Simulation summary

Within PBE, CaF2-type nickel disilicide(1 1 1) surface (9.3-Å-thick slab) is found to have a vacuum work function of 4.50 eV. Experiment gives NiSi2 (Fm-3m) a work function of 5.03 eV.

Within PBEsol, Fe3Mn(11-20) surface (P-6m2) (7.3-Å-thick slab) (remark: doubtful) is found to have a vacuum work function of 4.55 eV.

Within r2SCAN, the O_N defect in a sheet of boron nitride (site fraction 1/16) is found to have a vacuum work function of 1.06 eV.

Within PBE, WTaC2(0 1 0) surface (C2/m) (6.2-Å-thick slab) is found to have a vacuum work function of 4.39 eV.

CuTi2(0 0 1) surface (I4/mmm) (21.2-Å-thick slab) was studied in r2SCAN, where its vacuum work function equals 3.97 eV.

Within PBEsol, WZrN2(11-20) surface (P-6m2) (7.3-Å-thick slab) is found to have a vacuum work function of 2.90 eV.

Within vdW-DF2, a sheet of SbGaSe2Te (Cm) (N = 2 layers) (remark: doubtful) is found to have a vacuum work function of 4.64 eV.

Cu5Ir(1 0 0) surface (C2/m) (18.8-Å-thick slab) was studied in r2SCAN, where its vacuum work function equals 5.02 eV.

Within PBE, TiZrSi2(1 0 0) surface (Pmn21) (9.2-Å-thick slab) is found to have a vacuum work function of 3.68 eV.

A sheet of NbW3S8 (Cm) (2 layers) was studied in PBE+D3(BJ), where its vacuum work function equals 5.75 eV.

Al4RuMo(1 0 0) surface (Cmmm) (6.8-Å-thick slab) was studied in r2SCAN+rVV10, where its vacuum work function equals 4.47 eV.

WZrC2(11-20) surface (P-6m2) (6.1-Å-thick slab) was studied in r2SCAN, where its vacuum work function equals 3.45 eV.